Computed values

At the r2SCAN on r2SCAN+rVV10 geometries level, an N atom (bonded to 2 C and Zr) of intact adsorbed Zr(NMe2)4 on clean C54 TiSi2(001) surface (at a coverage of 0.64/nm²) (remark: the thin slab distorts; the surface is metastable, as it has a lower form; a bond of the surface opens; the hole is probably overscreened in this small cell; a charge-transfer final state, so the main line may lie higher) shows a final-state Bader charge of N, including the core-hole charge of -1.19 e and a Bader electrons gained by the adsorbate upon core-hole creation (overestimates the charge transfer) of 0.69. At the HSE06 on r2SCAN geometries level, an O atom (bonded to 3 In and 1 Ga; 2.71 Å from the defect) at an O vacancy holding two H (charge 0; as two H on metals; the missing O was bonded to 3 In and 1 Ga; nearest metals In at 2.1 Å, Ga at 2.2 Å, In at 2.3 Å, In at 2.4 Å and In at 3.3 Å) in amorphous In-Ga oxide (In:Ga = 3:1) (remark: such values missed their lab check; a learned potential made the glass) shows a ¹⁷O quadrupolar coupling constant C_Q of 1.91 MHz. At the ωB97X-D3(BJ) level, gaseous NbCl5(PMe3)⁺ (doublet, cation of: pentachloro(trimethylphosphine)niobium) shows a charge on the Nb atom from Hirshfeld population analysis (HPA) of 0.71 e, a lowest Hirshfeld (stockholder) charge at any one chlorine centre of -0.14 e, a most positive chlorine Hirshfeld atomic charge of 0.00 e, a Hirshfeld group charge on the Me3P ligand of 0.80 e, a spin population (Hirshfeld) of the niobium atom of 0.03 and a lowest Hirshfeld spin population (N_α − N_β) on one Cl atom of 0.01. According to optB88-vdW//rev-vdW-DF2, the reaction TiCpCl3* + H* → TiCl3* + CpH* on Al-terminated γ-TiAl(110) precovered with 6.6 H per nm² (1.37 nm² cell) (remark: the same calculation in rev-vdW-DF2 missed its lab check on clean surfaces' barriers; the layer rearranges into a lower form than its reference; the clean surface's value is doubtful; it binds differently on the clean surface) has a change in apparent activation energy relative to the clean surface, both measured from the gas phase of 0.01 eV.